[r2SCAN+rVV10] (111) surface of nickel carrying 1.2 I per nm² on the terrace, etch step *NiI + *I → NiI2(g) (the Ni is an adatom, and takes I from the terrace), surface area of 0.83 nm² per cell: Bader charge of the reacting I at the TS = -0.29 e
[RPBE//r2SCAN+rVV10] α-cristobalite SiO2(101) with a single-silanol surface concentration of 4.9 × 10¹⁴ cm⁻², reaction O-H* + ZrCp(NMe2)3 → O-Zr(NMe2)3* + CpH (first ligand exchange), in-plane supercell area of 1.63 nm² (remark: not checked against measurements; includes a rearrangement after desorption; other bonds change too): energy required to desorb the gaseous product = -1.02 eV
[PBE0-D3(BJ) on r2SCAN+rVV10 geometries] non-crystalline Al3O3N, reaction Al-O + HCl → Al-Cl + H-O of one molecule with one Al-O bond, at one Al–O bond (1.81 Å) chosen for its low-lying transition state, where the attacked Al has 4 O and 1 N neighbors and the leaving O has 3 Al, at 102° and 130° to the bond (remark: a learned potential made the glass): computed Eg (Γ point, unreacted cell without the molecule) = 5.61 eV
[RPBE//r2SCAN+rVV10] hydroxylated α-Al2O3(0001), with 15.3 bridging OH per nm², reaction O-H* + O-AlBr2* → (O)2AlBr* + HBr (later ligand exchange; following O-H* + AlBr3 → O-AlBr2* + HBr; the grafted Al is bonded to one O and two OH of the surface), 1.37 nm² cell (remark: not checked against measurements): energy change of reaction, final state = separated products = 0.25 eV, ΔE(ads. products), pre-desorption reaction energy = 0.16 eV, ΔE_des of the gaseous product = 0.09 eV
[DFT (r2SCAN)] monoclinic HfO2 in P21/c, Si on Hf's site next to W on Hf's site, charge +2: Hf Bader charge (one atom, 3.0 Å from the defect center) = 2.68 e, O Bader charge (one atom, 3.1 Å from the defect center) = -1.19 e, O Bader charge (one atom, 3.3 Å from the defect center) = -1.29 e, O Bader charge (one atom, 3.5 Å from the defect center) = -1.47 e, O Bader charge (one atom, 3.6 Å from the defect center) = -1.24 e, O Bader charge (one atom, 3.7 Å from the defect center) = -1.19 e
[DFT (r2SCAN)] cubic BN, Mg_B–C_B complex, charge -2, atom: Mg with 4 N at 1.81 to 1.85 Å, part of the defect: ground-state Bader charge of Mg = 1.55 e
[optB86b-vdW on r2SCAN geometries] MoP in P-6m2, Mn migration by the vacancy mechanism, on Mo's site, paired with a vacancy of Mo, rich limits set by the pure elements or spontaneous vacancies, ignoring other compounds (remark: the same calculation in r2SCAN missed its lab check; diffusion in real samples may be far faster): diffusion activation energy at the equilibrium vacancy concentration under Mo-rich conditions = 5.94 eV, diffusion activation energy at the equilibrium vacancy concentration under P-rich conditions = 4.57 eV
[RPBE//r2SCAN+rVV10] Si(110) with one H on every top Si atom after H→I exchange of 9.6 per nm², removal of one surface atom as SiI(g), surface area of 1.25 nm² per cell (remark: not checked against measurements; a rebuilt layer, which a real surface needn't reach; an upper bound): lowest removal energy found among the sites, with any ligands supplied by the surface = 3.08 eV
[TASK] a Ga vacancy near the interface of pseudomorphic Al0.25Ga0.75N on GaN(0001), 4.2 Å into the Al0.25Ga0.75N from interface 1, the Ga face, (0001), of GaN against Al0.25Ga0.75N (remark: one site in one model; a metastable level in HSE06; the defect moves or rebonds away from this site; the same calculation in HSE06 missed its lab check): (+3/+2) charge transition level above the VBM of GaN = 0.53 eV
[DD-PBE0 on HSE06 geometries] monoclinic ZrO2 in P21/c, Te on O's site, charge -1, spin 1/2, on the O site with 3 Zr at a mean 2.09 Å, about C1 symmetry, nucleus: Zr with 6 O at 2.11 to 2.26 Å and 1 Te at 2.60 Å, with the most spin: Voronoi spin population of the atom = 0.391 electrons
[r2SCAN+rVV10] non-crystalline Ta2O5, one Ne atom, min.-energy site, 1 cell, d(center–nearest atom) = 2.82 Å in pristine glass, min. contact d(Ne···O) = 2.83 Å (remark: not checked against measurements; a learned potential made the glass): E_sol (vs. free gas, < 0 if bound) = -0.14 eV, zero-point energy correction to the solution energy = 0.02 eV
[r2SCAN+rVV10//rev-vdW-DF2] the reaction N2H4* → NH2NH* + H* on Rh(111) precovered with 2.5 Me-amd per nm², 1.57 nm² cell, Me-amd: N,N'-dimethylacetamidinate (remark: the same calculation in rev-vdW-DF2 missed its lab check on clean surfaces' barriers; the slab's lower magnetic state isn't used): activation energy from the adsorbed reactant = 0.80 eV, reverse reaction barrier with respect to separately adsorbed products = 1.32 eV